formula; case; functional; remark; result
interstitial C in a stack of amorphous Al2O3 between Mo(110) electrodes; 1.3 Å from the electrode's outer plane at interface 1, 8.9×10¹³ per cm²; GGA-PBEsol; one site in one model; "number of Bader electrons that the electrode gains from the defect -0.93; Bader charge of the C atom -1.90 e"
F_O defect in a TiN(111)/orthorhombic Hf₀.₅Zr₀.₅O₂/TiN(111) capacitor; d = 1.4 Å from the electrode's outermost plane, interface 2, 2 Hf + 3 Ti coordination, 6.3×10¹³ cm^-2; GGA-PBEsol; "one site in one model; the defect moves or rebonds away from this site"; "number of Bader electrons that the electrode gains from the defect 0.26; Bader charge of the F atom -0.84 e"
an O vacancy in a stack of amorphous HfO2 between TiN(001) electrodes; 2.0 Å from the electrode's outer plane at interface 1, at a site bonded to 2 Hf + 1 Ti, 8.6×10¹³ per cm²; r²SCAN; one site in one model; "number of Bader electrons that the electrode gains from the defect 0.57; shortest distance across the vacancy, Hf-Ti 2.94 Å"
interstitial O in a stack of amorphous ZrO2 between TiN(001) electrodes; 2.0 Å from the electrode's outer plane at interface 2, 8.6×10¹³ per cm²; LAK; "one site in one model; the defect moves or rebonds away from this site"; "number of Bader electrons that the electrode gains from the defect -0.21; Bader charge of the O atom -1.35 e"
Hf-site Si in O-enriched W(110)/m-HfO₂(010)/W(110) (+5.6 O/nm²); 2.0 Å from the electrode surface plane at interface 1, coordinated by 6 O, 9.4×10¹³ cm⁻²; HSE06; "one site in one model; includes another atom's leaving its site"; "number of Bader electrons that the electrode gains from the defect -0.48; Bader charge of the Si atom 2.31 e"
Cl_O in the Ti₃AlC(001)/a-HfO₂/Ti₃AlC(001) stack; d = 1.9 Å from the electrode's outermost plane, interface 1, 1 Al + 2 Hf coordination, 7.2×10¹³ cm^-2; HSE06; "one site in one model; run without spin"; "number of Bader electrons that the electrode gains from the defect 0.21; Bader charge of the Cl atom -0.90 e"
interstitial H in a stack of amorphous HfO2 and amorphous SiO2 between TiN(001) electrodes with 1.7 more O per nm²; 1.0 Å from the electrode's outer plane at interface 1 (with the amorphous HfO2), 8.6×10¹³ per cm²; HSE06; one site in one model; "number of Bader electrons that the electrode gains from the defect 0.37; Bader charge of the H atom 0.43 e"
N on O's site in a stack of amorphous HfO₂ between TaN(001) electrodes with 4.8 more O per nm²; d = 2.1 Å from the electrode's outermost plane, interface 1, 2 Hf + 1 Ta coordination, 8.0×10¹³ cm^-2; HSE06; one site in one model; "number of Bader electrons that the electrode gains from the defect -0.32; Bader charge of the N atom -1.60 e"
F on O's site in a stack of orthorhombic Hf0.5Zr0.5O2 between W(001) electrodes with 6.0 more O per nm²; 1.9 Å from the electrode's outer plane at interface 2, at a site bonded to 1 Hf + 2 W, 7.5×10¹³ per cm²; r²SCAN; one site in one model; "number of Bader electrons that the electrode gains from the defect 0.49; length of the F atom's shortest bond, to Hf 2.23 Å; Bader charge of the F atom -0.82 e"